With rev-vdW-DF2, we obtain for CdPSe3 (R-3) (-1% biaxial strain in the (0001) plane) an energy difference ΔE with respect to the unstrained lattice of 1.616 meV atom⁻¹ and a mean in-plane stress σ∥ (positive = tensile) of -1.031 GPa.